Simulation summary

When bulk CaO (NaCl structure, Fm-3m) is measured, the smallest direct gap is 6.88 eV (2 K, at X). At the HSE06@PBE level, the rock-salt calcium oxide(110) surface (space group Fm-3m, No. 225) (6.8 Å thick film) shows a calculated smallest direct gap of 3.660 eV.
At the HSE06 hybrid DFT level, LiFeN (space group P63mc, No. 186) shows a calculated smallest direct gap of 1.514 eV.
At the GLLB-SC level, Sn2SSe (space group P21/m, No. 11) shows a hole mass (harmonic mean over directions) of 0.294 m_e.
According to DFT (PBEsol), the (010) surface of thenardite (Na2SO4) (space group Fddd) (7.3 Å film) has an ionization energy of 6.34 eV.
According to DFT (PBEsol), Zn replacing Ni (next to 3 Si) in Ni7Si4 (space group P-6m2, No. 187) (site fraction 1/21) has a density of states within about 0.4 eV of the Fermi level of 0.468 states/eV per atom.
According to DFT (PBE), SnSi4C5 (space group I-4m2, No. 119) has a volume of 11.6 Å³ per atom.
According to PBE+U, HfTiSi2O8 (space group I-4m2, No. 119) has a volume of 10.6 Å³ per atom.
At the PBE+D3 level, P replacing C in 2H-silicon carbide (site fraction 1/18) (remark: doubtful: it includes the strain energy of another functional's geometry) shows a substitution energy of 2.90 eV.
When CoSi2 (Fm-3m) is measured, the work function is 4.4 eV (approximate mid-value of reported values). At the DFT-LDA level, the fluorite-type cobalt disilicide(111) surface (12.3 Å thick film) shows a work function of 5.19 eV.
According to DFT (PBE), Fe replacing Al in Co2AlSi2 (space group P-3m1, No. 164) (site fraction 1/6) has a substitution energy of 1.16 eV.
At the MACE-MPA-0 (machine-learned potential) level, GaAl4 (space group C2/m, No. 12) shows a formation energy of 0.01 eV per atom.
At the rev-vdW-DF2 level, WMoSe2Te2 (space group P-6m2, No. 187) shows a lattice constant a of 3.412 Å and a lattice constant c of 13.62 Å.
According to vdW-DF-cx, TaSiC2 (space group P63mc) (remark: doubtful: it includes the strain energy of another functional's geometry) has a formation energy of 0.07 eV per atom.
Measurements on bulk RuS2 (laurite, Pa-3) find a band gap of 1.4 eV (approximate value). At the HSE06 hybrid DFT level, the (001) surface of pyrite-type RuS2 (space group Pa-3) (8.4 Å film) shows a calculated band gap of 1.94 eV.
According to SCAN, the Ba2SnPbO6(100) surface (space group I4/m, No. 87) (11.8 Å thick film) (remark: doubtful: it includes the strain energy of another functional's geometry) has a surface energy of 1.14 J/m².
At the r2SCAN meta-GGA level, a (110)-oriented slab of potassium chloride (ca. 11 Å thick, outermost potassium exchanged for rubidium) shows an electron affinity of 0.74 eV.
At the DFT (PBEsol) level, the rutile-type zirconia(100) surface (12.3 Å thick film) shows an ionization energy of 7.41 eV.
At the MACE-MPA-0 (machine-learned potential) level, In4GaBAl2Sb8 (space group Cm) shows a formation energy of 0.00 eV per atom.
According to HSE06@PBE, a neutral Te vacancy (next to 3 W) in WMoTe4 (space group P-6m2) (24-atom cell) (remark: doubtful: the step to a band edge, which was taken from another method's bands, may not hold here) has a calculated widest gap near the Fermi level of 0.684 eV and a calculated gap between filled and empty levels of 0.684 eV.
At the DFT (PBEsol) level, a (100)-oriented slab of tantalum trialuminide (ca. 8 Å thick, outermost aluminum exchanged for gallium) shows a work function of 4.31 eV.
At the DFT (PBEsol) level, Ta replacing Mo in a sheet of SnMoS4 (16.7% Ta doping) shows a density of states within about 0.4 eV of the Fermi level of 0.373 states/eV per atom.
At the PET-OMat-S (machine-learned potential) level, a neutral Hf vacancy in Hf2GaSb3 (space group P-4m2) (24-atom cell, from the pure elements) shows a formation energy of 3.05 eV.
At the DFT-LDA level, the (100) surface of RuCoSi2 (space group P21) (4.6 Å film) shows a density of states within about 0.2 eV of the Fermi level of 0.999 states/eV per atom and a largest spin moment on one atom of 0.000 μB.
At the r2SCAN+D3(BJ) level, a free-standing 2D crystal of ZrSeTe (space group P3m1, No. 156) (5-layer slab) shows a density of states within about 0.2 eV of the Fermi level of 0.094 states/eV per atom.
At the DFT (PBE) level, LiAgBa2F6 (space group Fm-3m, No. 225) shows a mean electronic relative permittivity of 2.733, a long-wavelength refractive index (mean over directions) of 1.653 and a birefringence (extraordinary less ordinary index) of 0.000.
According to DFT (PBE), Pb5S4Se (space group Immm, No. 71) (remark: without LO-TO splitting) has a highest zone-center phonon of 217 cm⁻¹.
Experimentally, Fe2O3 (R-3c) has an ordered moment of 5 μB (α, corundum, for Fe, approximate, neutron diffraction). According to DFT (PBE), Fe2O3 (space group R-3c) has a density of states within about 0.2 eV of the Fermi level of 0.826 states/eV per atom, a spin polarisation near the Fermi level of -96.85 % and a largest spin moment on one atom of 0.874 μB.
At the DFT (PBE) level, a neutral Se vacancy in a sheet of PdSeO3 (20-atom cell, from the pure elements) shows a formation energy of 3.20 eV.
In experiments on CdTe (F-43m), the shear modulus is 13.9 GPa (polycrystal), the Young's modulus is 37 GPa (zincblende), the C11 is 53.8 GPa (zinc blende, 298 K), the C12 is 37.4 GPa (293 K), the C44 is 19.94 GPa (zincblende, 298 K) and the Poisson's ratio is 0.41 (zincblende). According to revPBE+D3(BJ), cubic cadmium telluride has a shear modulus (Hill average) of 12.56 GPa, a Young's modulus (Hill average) of 34.36 GPa, an elastic constant C11 of 52.85 GPa, an elastic constant C12 of 38.84 GPa, an elastic constant C44 of 18.55 GPa and a Poisson's ratio (Hill average) of 0.368.
According to DFT-LDA, HfWN2 (space group P-6m2, No. 187) (remark: without LO-TO splitting) has a highest zone-center phonon of 602 cm⁻¹.
At the r2SCAN meta-GGA level, P replacing C (4-fold site) in WSiC2 (space group P63mc, No. 186) (site fraction 1/16) (remark: doubtful: the average over energy may be far from the value at the Fermi level itself, and can even change the other way) shows a density of states within about 0.4 eV of the Fermi level of 0.356 states/eV per atom.
At the DFT (PBEsol) level, a free-standing 2D crystal of zirconium pentatelluride (remark: doubtful: the k-points may have missed a band edge, or a crossing of bands) shows an ionization energy of 4.50 eV.